Q: What does RPBE + transition-state theory with a kT/h prefactor give for an O vacancy near the interface of SiO2 on Si-strained Si0.75Ge0.25(001) (5.7 Å into the amorphous SiO2 from interface 1, total charge 0, reaction: Si-Si + HCl → Si-Cl + H-Si) (remark: one path at one site in one model; an end point may not be fully relaxed; may include a change elsewhere in the stack; more than one step, with one saddle converged; not checked against measurements)?
A: The log10(k_rev/s⁻¹) with zero-point energy correction at 125 °C is -15.4 and the log10(k_rev/s⁻¹) with zero-point energy correction at 400 °C is -3.6.

Task: estimate the LC-ωPBE + transition-state theory with a kT/h prefactor result for a Si dangling bond (backed by two C and one N) near the interface of nitrided SiO2 on 4H-SiC(11-20) (0.6 Å into the 4H-SiC from interface 1, total charge 0, reaction: Si• + H2O → Si-OH + H) (remark: one path at one site in one model; the bonds that change differ from those named; not checked against measurements).
Answer: log10(k_rev/s⁻¹) with zero-point energy correction at 125 °C -3.8 and log10(k_rev/s⁻¹) with zero-point energy correction at 400 °C 3.3

Task: estimate the HISS + transition-state theory with a kT/h prefactor result for a Si dangling bond (backed by two Si and one Ge, a centre of the Pb family) near the interface of Si0.5Ge0.5(001)/SiO2 interface with Si0.5Ge0.5 pseudomorphically strained to Si (0.9 Å into the Si0.5Ge0.5 from interface 1, total charge -1, reaction: Si-H + H in a bond of the channel → bare Si + H2) (remark: one path at one site in one model; the bonds that change differ from those named; the products have a lower arrangement; the same calculation in HSE06 missed its lab check).
Answer: log10(k_rev/s⁻¹) with zero-point energy correction at 125 °C 2.6 and log10(k_rev/s⁻¹) with zero-point energy correction at 400 °C 7.0

Q: What does HISS + transition-state theory with a kT/h prefactor give for an O monovacancy near the interface of Al2O3-capped, As-terminated In0.5Ga0.5As(001) (1.8 Å into the amorphous Al2O3 from interface 1, the upper As-terminated (001) face of In0.5Ga0.5As against Al2O3, total charge +2, reaction: H in the O vacancy + H on a nearby anion → the vacancy + H2) (remark: one path at one site in one model; the H2 is bound to the site; not checked against measurements)?
A: The log10(k_rev/s⁻¹) with zero-point energy correction at 125 °C is 8.2 and the log10(k_rev/s⁻¹) with zero-point energy correction at 400 °C is 10.4.